Simulation summary

arsenic monoselenide (AsSe) (space group Fm-3m); GGA-PBE; GH: 16.65 GPa; isotropic Young's modulus in the Voigt–Reuss–Hill (VRH) scheme: 46.34 GPa; C11: 140.3 GPa; C12: 36.71 GPa; C44: 5.86 GPa; Voigt-Reuss-Hill Poisson ratio ν_VRH: 0.392 [experiment: AsSe (amorphous): Young's modulus = 12.96 GPa]
InAlSb2 (space group R3m); LDA; GH: 26.95 GPa; isotropic Young's modulus in the Voigt–Reuss–Hill (VRH) scheme: 68.74 GPa; C11: 91.47 GPa; C12: 33.02 GPa; C13: 28.18 GPa